Simulation summary

[HSE06] La2AuZnSi2 (P-6m2), potassium replacing lanthanum, 1 in 8: N(E) within ~0.4 eV of E_F = 0.389 states/eV per atom
[vdW-DF-cx] Pb2ZnSnTe4 (P4/mmm) (remark: doubtful): N(E) within ~0.4 eV of E_F = 0.239 states/eV per atom
[r2SCAN+SOC] HfZr3CN3 (P4mm), lead replacing zirconium (next to 6 N), 1 in 12: N(E) within ~0.4 eV of E_F = 0.266 states/eV per atom
[r2SCAN] Ti4BTe2 (I4/m), neutral vacant tellurium site, 28-atom cell (remark: doubtful: the average over energy may be far from the value at the Fermi level itself, and can even change the other way): N(E) within ~0.4 eV of E_F = 0.825 states/eV per atom